crystal & symmetry & system & theory & net Bader charge on As in the ground state [e] & change in As Bader charge relative to the perfect crystal [e] \\
\hline
zinc-blende GaAs & F-43m & Sn on Ga's site next to a vacancy of As, charge +2, atom: As with 3 Ga at 2.44 to 2.48 Å and 1 Sn at 2.70 Å, 2.7 Å from the defect & DFT-r2SCAN & -0.67 & 0.00 \\